## silanol-terminated SiO2 (α-cristobalite, (101) face) with 4.9 single ≡Si–OH sites per nm², Si atom (in C5H13O2Si; bonded to 2 O and C, and to O of the surface) of the adsorbed product of the step O-H* + Si(nPr)(OMe)3 → O-Si(nPr)(OMe)2* + MeOH, adsorption density 0.61 nm⁻²
r²SCAN on r²SCAN+rVV10 geometries results
remark: the product may have lower forms
Bader charge of Si (ground state): 3.09 e
Bader charge of Si (with the core hole, counting its charge): 2.91 e
adsorbate's gain of Bader electrons with the core hole (which overstates the charge transfer): 0.21

## Si(100)-p(2×2) (clean, buckled dimers), surface Si atom (bonded to 3 Si, and to Cl of the adsorbate; 0.3 Å below the adsorbate-free surface's top heavy atom) beside the adsorbed product of the step MoO2Cl2 → MoO2Cl* + Cl*, adsorption density 0.85 nm⁻²
r²SCAN on r²SCAN+rVV10 geometries results
remark: the product may have lower forms
Bader charge of Si (ground state): 0.65 e